Simulation summary

crystal; space group; case; method; bulk modulus B [GPa]; experiment
zinc-blende AlP; F-43m; +1% biaxial strain in the (001) plane; PBEsol; 84; unstrained AlP (F-43m): bulk modulus = 95 GPa
CaCd; R-3m; -; PBEsol; 36; -
TaSiC2; P3m1; -; PBEsol; 215; -
Al2InSbAs2; I-4m2; -; PET-OMat-S+D3(BJ) (machine-learned potential); 60; -
Ru2LuSi2; I4/mmm; -; PBEsol; 173; -
GaAlN2; P3m1; -; PBEsol; 196; -
CuIrMoW; Pmm2; -; PBEsol; 297; -
CdSnSe2; R-3m; -; PET-OMAD-S (machine-learned potential); 59; -
ZrTi2HfN4; P4mm; -; MACE-MPA-0 (machine-learned potential); 260; -
Al2PSb; P3m1; -; PBEsol; 65; -
Be; P6_3/mmc; -; PET-OMAD-S (machine-learned potential); 119; bulk modulus = 115 GPa (hcp)
AlN; -; -; PBEsol; 202; bulk modulus = 194 GPa (4-coordinated)